Simulation summary

Formula, Case, Theory, Remark, Arrhenius activation energy of the reaction from the adsorbed state at 250 °C [eV], log10(k/s⁻¹) from the adsorbed state at 250 °C, "Decadic logarithm of the reverse reaction rate constant, k in s⁻¹, at 250 °C", log10 of the reaction probability per impingement at T = 250 °C
amorphous SiO2 film surface with an areal OH density of 4.1/nm², "reaction [C2H2N3]* + Ru(tmm)(CO)3 → [C2H2N3]Ru(tmm)(CO)2* + CO (Ru(tmm)(CO)3 = tricarbonyl(trimethylenemethane)ruthenium) at a full inhibitor layer of 1,2,4-triazole (bound by triazole + OH* → C2H2N3* + H2O; 3.4 per nm²), at a gas pressure of 10 Pa, in a 1.45 nm² simulation cell", transition-state theory on optB88-vdW//r²SCAN+rVV10, not checked against measurements; an unconfirmed saddle; one patch of a glass that a learned potential made; the slab has a lower form; with estimated vibrations, 1.76, -5.0, 4.3, -16.3